First-principles data

| formula | system | method | remark | substitution energy [eV] |
|---|---|---|---|---|
| Hf2SSe3 | Te substituting for Se (site 1 of 3) in a sheet, 1 in 18 | rev-vdW-DF2 | doubtful: it includes the strain energy of another functional's geometry | 0.85 |